{"compound": "HgI2-type ZnCl₂", "method": "HSE06", "theoretical direct band gap [eV]": 5.44}
{"compound": "Hg₃Tl₂S₄", "space_group": "C2/c, No. 15", "method": "r²SCAN+rVV10", "density [g/cm³]": 8.26, "decomposition energy ΔE_d (compound minus competing phases) [meV atom⁻¹]": -10, "cohesive energy of the solid [eV atom⁻¹]": 2.45}
{"compound": "IrAuS₂", "space_group": "P2/c, No. 13", "method": "HSE06", "theoretical band gap [eV]": 0.00}
{"compound": "CoMn₂Y₃Si₃", "space_group": "P4/nmm, No. 129", "method": "r2SCAN", "net spin moment [μB/atom]": 0.05}
{"compound": "NaIO₃", "space_group": "R3m, No. 160", "method": "HSE06", "theoretical direct band gap [eV]": 3.17}
{"compound": "Na2ZnO2", "space_group": "C2/c", "method": "r²SCAN+U", "density [g/cm³]": 3.62, "decomposition energy ΔE_d (compound minus competing phases) [meV atom⁻¹]": 9}
{"compound": "LiSbSe2", "space_group": "P-3m1", "method": "r2SCAN", "net spin moment [μB/atom]": 0.00}
{"compound": "LaIrSi", "space_group": "P4/nmm", "method": "PBE", "density [g/cm³]": 9.09, "decomposition energy ΔE_d (compound minus competing phases) [meV atom⁻¹]": 50, "cohesive energy of the solid [eV atom⁻¹]": 6.31, "density of states at the Fermi level [per eV per atom]": 0.22}
{"compound": "Cu₃MnMg₂", "space_group": "R3̄m, No. 166", "method": "r2SCAN", "theoretical band gap [eV]": 0.00}
{"compound": "AlNiFe₂", "space_group": "P4₂/mmc, No. 131", "method": "r2SCAN", "density [g/cm³]": 6.98, "decomposition energy ΔE_d (compound minus competing phases) [meV atom⁻¹]": 60, "cohesive energy of the solid [eV atom⁻¹]": 4.67, "density of states at the Fermi level [per eV per atom]": 0.64}
{"compound": "NaSbO2", "space_group": "C2/c", "method": "r²SCANh", "enthalpy of formation [eV atom⁻¹]": -1.60}
{"compound": "Pb₂As₂O₇", "space_group": "C2, No. 5", "method": "HSE06", "theoretical direct band gap [eV]": 3.65}
{"compound": "Cu₆CaO₈", "space_group": "Pm3̄, No. 200", "method": "r2SCAN", "theoretical band gap [eV]": 0.00}
{"compound": "MnTiSb₄", "space_group": "I422, No. 97", "method": "r2SCAN", "atomic volume [Å³/atom]": 21.8}
{"compound": "AgYTe₂", "space_group": "P3̄m1, No. 164", "method": "r²SCAN+rVV10", "atomic volume [Å³/atom]": 28.3}
{"compound": "AgAuIn6Bi2", "space_group": "P4mm", "method": "r2SCAN", "enthalpy of formation [eV atom⁻¹]": -0.11}